DFT results

Task: estimate the DFT (LDA) result for Te replacing Cl (TeCl) (site 2 of 3) in Cl3 N3 Ti1 (space group P-1) (1 of 12 replaced).
Answer: net spin moment of the cell 1 μB and largest spin moment on one atom 0.960 μB

Q: What does DFT (r2SCAN) give for a (11-20)-oriented Ag6 Sn1 Sr2 surface (space group P-3m1) (11.9 Å thick)?
A: The computed band gap is 0.00 eV.

Q: What does TASK give for Er replacing W (ErW) in scheelite-type barium tungsten oxide (space group I41/a) (1 of 4 replaced)?
A: The net spin moment of the cell is 6 μB and the largest spin moment on one atom is 3.063 μB.

Task: estimate the DFT (PBEsol) result for Fe2 Ge1 Pd1 Pt1 Si1 (space group P4mm).
Answer: magnetic moment 0.60 μB per atom

Q: What does hybrid DFT (HSE06) give for Pt2 Rb1 S3 (space group R-3m)?
A: The computed widest gap near the Fermi level is 2.181 eV and the computed gap between filled and empty levels is 2.181 eV.

Q: What does DFT (r2SCAN) give for Au substituting for Ir in MgScIrNi (space group F-43m) (1 in 8)?
A: The density of states within about 0.4 eV of the Fermi level is 0.450 states/eV per atom.

Q: What does DFT (r2SCAN) give for S substituting for P (site 1 of 2) in In6P2As3Sb (space group P1) (1 in 4)?
A: The lattice constant a is 4.368 Å, the lattice constant b is 7.526 Å, the lattice constant c is 11.45 Å, the mean distance from the doped site to its 4 nearest neighbours is 2.699 Å and the change in volume per atom is 1.414 %.

Q: What does rev-vdW-DF2 give for a freestanding sheet of VS2 (vanadium(IV) sulfide) (space group Cmce) (1 monolayer)?
A: The mean distance to the nearest neighbour is 2.353 Å, the height between the outermost atoms is 2.977 Å and the lattice constant a is 3.156 Å.